We ran r²SCAN+rVV10 on YCu2ScTe4 in P2/m and found that its BTE-calculated LTC along the a axis at 300 K using r2SCAN is 1.36 W/mK, its lattice thermal cond. κ_latt ∥ b (T = 300 K, r2SCAN, Boltzmann eq.) is 2.41 W/mK, its κ_L along c at 300 K (r2SCAN-BTE) is 1.64 W/mK, its MFP below which phonons contribute 50% of κ_lat at 300 K (r²SCAN, BTE) is 32.4 nm, its lattice contribution to the thermal conductivity at 300 K (directional average, single isotope per element, r2SCAN + BTE) is 1.81 W/mK and its four-phonon scattering fraction for heat-carrying modes at 300 K from the Boltzmann transport equation with r2SCAN is 18.9 %.